Calculated properties

Hf4IrCo3 (space group R-3m), neutral Co-on-Ir antisite, 32-atom cell, from the pure elements by r2SCAN → formation energy 1.42 eV
Fe4CoAl2 (space group R-3m), neutral Fe-on-Co antisite, 28-atom cell, from the pure elements by HSE06 (remark: doubtful: it includes the strain energy of another functional's geometry) → formation energy 0.50 eV
Sr5Ca2 (space group C2/m), neutral O interstitial, 28-atom cell, Ca-rich by MACE-MPA-0 (machine-learned potential) → formation energy -5.44 eV
ilmenite-type sodium manganese trichloride, neutral v_Mn, 30-atom supercell, referenced to the pure elements by HSE06 (remark: doubtful: it includes the strain energy of another functional's geometry) → formation energy 5.70 eV
ScNi2P2 (space group I4/mmm), neutral Ni-on-Sc antisite, 25-atom cell, from the pure elements by SevenNet-l3i5 (machine-learned potential) → formation energy 3.14 eV
Nb2Pt3S8Se2 (space group P-3m1), neutral v_Se, 45-atom supercell, referenced to the pure elements by rVV10 → formation energy 1.11 eV
AgBiOSe (space group P4/nmm), neutral v_Bi, 32-atom supercell, referenced to the pure elements by PET-OMat-S (machine-learned potential) → formation energy 2.60 eV
YSO (space group Cmce), neutral Cu_i, 36-atom supercell, referenced to the pure elements by r²SCAN-L (remark: doubtful: it includes the strain energy of another functional's geometry) → formation energy 3.32 eV
TlMnVCl6 (space group P312), neutral Cu_i, 27-atom supercell, referenced to the pure elements by LDA (remark: doubtful: it includes the strain energy of another functional's geometry) → formation energy 0.61 eV
TiV2WSi8 (space group P2), neutral V vacancy (10-fold site), 36-atom cell, from the pure elements by SOGGA (remark: doubtful: it includes the strain energy of another functional's geometry) → formation energy 3.44 eV
InGaAlN3 (space group P3m1), neutral Al_Ga, 24-atom supercell, referenced to the pure elements by r2SCAN → formation energy -1.90 eV
TiTa3Nb2C3 (space group P3m1), neutral v_Ti, 36-atom supercell, referenced to the pure elements by HSE06 (remark: doubtful: it includes the strain energy of another functional's geometry) → formation energy 5.62 eV